Calculated properties

compound; case; method; remark; oxygen K-edge XAS onset (0.25 Mb cross-section threshold) [eV]; O K-edge absorption centroid position in the 528–548 eV window [eV]; photon energy of the 1st of 3 absorption maxima at the oxygen K edge [eV]; O K-edge XAS peak position (peak 2 of 3) [eV]; photon energy at the 3rd of 3 O K-edge absorption maxima [eV]
amorphous InGaZnO4 (cooled at 270 K/ps); O atom (neighbours In at 2.05 Å (which has 5 O), In at 2.05 Å (5 O), In at 2.10 Å (6 O)), defect-free, quenched sample 1, 1 eV broadening, energy scale calibrated to ZnO's measured peak; LAK with a full core hole on r2SCAN geometries; "such values missed their lab check; a learned potential made the glass"; 531.20; 538.54; 533.6; 535.8; 539.8